Computed values

We ran ensemble Monte Carlo (on r2SCAN's valleys corrected by HSE06) on CaGa2P2 (space group P6_3/mmc) and found that its electron drift velocity at 100 kV/cm is 1.10 10⁷ cm/s. We ran r2SCAN+rVV10 on MgAg5Hg2 (space group Pbam) and found that its incompressibility is 95 GPa.